Calculated properties

We ran SevenNet-0 (machine-learned potential) on a substitutional Pd impurity at the Al site (Pd_{Al}) in wurtzite aluminum nitride (space group P63mc) (on 1 of 36 sublattice sites) and found that its substitution energy is 5.44 eV.
When Ta3NbO8F4 (space group Pmm2) is calculated with HSE06, the calculated energy gap is 3.79 eV.
We ran vdW-DF2 on a neutral O vacancy (V_{O}) (4-fold site) in orthorhombic calcium iridium oxide (Ca2IrO4) (space group Cmmm) (28-atom cell, μi = μi(pure element)) (remark: doubtful: it includes the strain energy of another functional's geometry) and found that its formation enthalpy is 3.32 eV.
When the neutral Ag self-interstitial (Ag_{i}) in tetragonal intermetallic Ca2Ag3AlSn4 (space group P-4m2) (30-atom supercell) is calculated with GGA-PBEsol, the density of states within about 0.4 eV of the Fermi energy is 0.230 states/eV per atom.